Compound  Case  Method  Remark  Result
InGaZnO₄ with an amorphous structure  O atom (bonded to 1 In, 2 Ga and 1 Zn; 3.46 Å from the defect) at interstitial H (charge -1; as a hydroxyl; nearest metals Zn at 2.4 Å, Zn at 2.5 Å, Ga at 2.5 Å, Ga at 2.5 Å and In at 2.8 Å)  r²SCAN  not checked against measurements; a learned potential made the glass; metals trap two of the electrons, and in HSE06 such forms are almost never as stable as charge +1; without the cell's charged background, about 0.2 eV higher per unit of positive charge; with the core hole its sign may differ  initial-state O 1s core-level binding energy shift relative to the O average in the defect-free film 0.31 eV; initial-state ΔBE(O 1s) vs. the same atom without the defect 0.00 eV
HfO₂(1̄11) (monoclinic, fluorinated surface, 18.3 F/nm²)  reaction Hf* + 4 F* + 4 Hhfac(g) → Hf vacancy + Hf(hfac)4(g) + 4 HF(g) at a top Hf atom (originally bonded to already come out onto the surface, 6.3 Å from its site, and has 6 F), for a reconstructed variant of the surface, lateral cell area 1.31 nm²  rev-vdW-DF2//r2SCAN+rVV10  r2SCAN+rVV10 missed its lab check on which materials etch; the surface has many rebuilt forms, and lower ones may exist; the surface is metastable, as it has a lower form  overall ΔE per removed atom 1.95 eV